Simulation summary

Within HSE06 hybrid DFT, a substitutional iridium impurity at the gallium site in monoclinic ZnGaInO4 [#10] (Ga and Zn ordered in rows, charge +1, spin 1/2, about Cs symmetry, nucleus: Zn with 4 O at 1.95 to 2.05 Å, 3.45 Å from the atom with the most spin, mean of 2 alike) (remark: the isotropic part lacks core polarization) is found to have a ⁶⁷Zn isotropic hyperfine interaction A_iso of 6.95 MHz and a b(⁶⁷Zn) (hyperfine convention A∥ = a + 2b) of 0.95 MHz.

the CH3C(C)CH adsorbate on Ru(10-11) was studied in r²SCAN+rVV10//rev-vdW-DF2 (remark: the same calculation in rev-vdW-DF2 missed its lab check), where its E_f (vs. CH4(g), H2(g)) equals 2.72 eV.

gaseous AsH2(SiMe3) (name: (trimethylsilyl)arsine) was studied in binary-encounter-Bethe (BEB) theory on Hartree-Fock orbitals with an ωB97M-V threshold (remark: not checked against measurements), where its total electron impact ionisation cross-section at 10 eV equals 0.289 Å², its total electron impact ionisation cross-section at 12 eV equals 0.945 Å², its total electron impact ionisation cross-section at 15 eV equals 2.75 Å², its total electron impact ionisation cross-section at 20 eV equals 6.86 Å², its total electron impact ionisation cross-section at 30 eV equals 12.3 Å² and its total electron impact ionisation cross-section at 50 eV equals 16.3 Å².

the (211) twin boundary in rutile SnO2 was studied in r2SCAN meta-GGA (remark: not checked against measurements), where its separation work equals 2.61 J m-2.

Within HSE06 ΔSCF, an Al atom (bonded to 4 O at 1.75 to 1.87 Å; 0.7 Å into the amorphous Al2O3 from the SiO2/Al2O3 interface nearest the channel's lower face) in a stack of Al2O3/SiO2/Si(001) (remark: atoms' shifts narrowly missed their lab check; one small model of the interface; the frozen core made Al's shifts 12% off in test molecules) is found to have an Al 2p binding energy shift relative to the average inside the amorphous Al2O3 of 0.82 eV.

Within HSE06 on r²SCAN geometries, interstitial He at the intrinsic stacking fault on (111) in BN [F-43m] (charge 0) (remark: not checked against measurements) is found to have a minimum segregation energy over the fault sites (E_seg < 0 when bound) of -0.742 eV.

gaseous SO2Cl2 (name: sulfuryl chloride) was studied in binary-encounter-Bethe (BEB) theory on Hartree-Fock orbitals with an ωB97M-V threshold (remark: not checked against measurements), where its maximum total electron-impact ionization cross section equals 10.2 Å² and its electron energy at the peak of the ionisation cross section equals 86 eV.

One CO2 molecule in hydrogenated amorphous silicon carbon nitride (SiCN:H) with 39 at.% H (model composition Si36N22C28H54) (in the ring of 13 Si, 10 C and 3 N atoms forming one cell's bottleneck, centered 1.98 Å from the closest atom of the undeformed glass, with a closest contact of 2.27 Å between O and H) was studied in transition-state theory on r²SCAN+rVV10 (remark: not checked against measurements; the glass is a bond-switching model; for the intact gas, which may also react with the glass; uncertain by an order of magnitude or more; a real film may be far more permeable), where its log10 permeability coefficient (mol m⁻¹ s⁻¹ Pa⁻¹) for that cell at 200 °C, dilute gas equals -17.7 and its log10 permeability coefficient (mol m⁻¹ s⁻¹ Pa⁻¹) for that cell at 400 °C, dilute gas equals -16.9.

Within r2SCAN meta-GGA, a Zn atom (bonded to 4 O; to 5 O without the defect; 2.37 Å from the defect) at an O vacancy holding two H (charge 0; as two H on metals; the missing O was bonded to 1 In and 2 Zn; nearest metals Zn at 2.2 Å, In at 2.2 Å, Zn at 2.4 Å, In at 2.9 Å and Zn at 3.2 Å) in amorphous In-Ga-Zn-O (In:Ga:Zn = 2:1:3) (remark: not checked against measurements; a learned potential made the glass; with the core hole its sign may differ) is found to have a Zn 1s BE shift (initial state only) vs. mean Zn BE of the defect-free film of 0.37 eV and a change in the atom's initial-state Zn 1s binding energy on introducing the defect of 0.92 eV.

Within r²SCAN molecular dynamics, one impact of a neutral 6.8 eV Xe atom on clean Pt(111) surface (incidence angle 30° from the surface normal, impact parameters 1.38 and 1.69 Å to two top-layer Pt atoms, slab at 0 K, at peak force on the projectile) (remark: one trajectory, not a mean) is found to have a force felt by the impacting particle of 11.3 eV/Å, a projectile–Pt nearest-neighbor distance of 2.22 Å, an instantaneous penetration depth of the projectile from the topmost host atom (negative above it) of -1.66 Å and a projectile kinetic energy Ek of 1.98 eV.

Within r²SCAN ΔSCF on r²SCAN+rVV10 geometries, an O atom (in CH3O; bonded to C, and to 3 La of the surface; accepting an H bond from O) of reacted MeOH (split into CH3O (on La) and H (on La and O)) on clean hexagonal La2O3(0001) (adsorbate coverage of 0.83 per nm²) (remark: its lab check passed, but had no case like this; the substrate's O line converged slowly; other products may be lower; a little less sure, as it converged slowly) is found to have an EB(O 1s) − EB(substrate O 1s) of 1.89 eV and a screening component of the substrate-referenced oxygen 1s binding-energy shift of 1.12 eV.

Within scalar-relativistic r²SCAN, an isolated pair of neutral Nb and Bi atoms (lowest electronic state found, relative to the separate atoms) (remark: not checked against measurements; lacks spin-orbit coupling, which matters here) is found to have an interatomic potential energy U(r) at r = 1.8 Å of 10.96 eV, an interatomic potential energy U(r) at r = 2 Å of 3.322 eV, an interatomic potential energy U(r) at r = 2.2 Å of -0.403 eV and an interatomic potential energy U(r) at r = 2.4 Å of -1.797 eV.

Within a collision-limit estimate on ωB97M-V//PBE0-D3(BJ), the gas-phase reaction Ru(dmp)3 → Ru(dmp)2 + dmp (dmp: 3-dimethylaminopropyl) (remark: not checked against measurements) is found to have a log10 of the upper limit to the high-pressure-limit rate constant (s⁻¹) at 200 °C of -1.1, a log10 of the upper limit to the high-pressure-limit rate constant (s⁻¹) at 300 °C of 2.8 and a log10 of the upper limit to the high-pressure-limit rate constant (s⁻¹) at 400 °C of 5.6.

the calcium–barium neutral-atom pair in isolation (collision: head-on, energy: CM frame, electronic state: lowest found) was studied in scalar-relativistic Hartree-Fock (remark: not checked against measurements), where its r_min at 1 eV equals 3.089 Å, its r_min at 3 eV equals 2.491 Å, its r_min at 10 eV equals 1.989 Å, its r_min at 30 eV equals 1.592 Å, its r_min at 100 eV equals 1.192 Å and its r_min at 300 eV equals 0.889 Å.

The reaction MoCl5 → MoCl4* + Cl* (dissociative adsorption) on clean (-111) facet of monoclinic HfO2 (surface cell area 1.31 nm²) was studied in transition-state theory on ωB97M-V//r²SCAN+rVV10 (remark: r2SCAN+rVV10 missed its lab check on barriers), where its log10 k (s⁻¹) for barrier crossing from the adsorbed state, 100 °C equals 8.4, its log10 k (s⁻¹) for barrier crossing from the adsorbed state, 200 °C equals 9.3, its log10 k (s⁻¹) for barrier crossing from the adsorbed state, 300 °C equals 9.8 and its log10 k (s⁻¹) for barrier crossing from the adsorbed state, 400 °C equals 10.2.

Within PBEsol on rescaled r²SCAN geometries, Br_i diffusion in cubic Ir [#225] (remark: not checked against measurements; the small cell strains the interstitial, raising its energy; the small cell strains the saddle, raising its energy) is found to have a migration barrier for 3D diffusion without ZPE correction of 1.28 eV and an activation energy for three-dimensional migration including r2SCAN zero-point energy of 1.25 eV.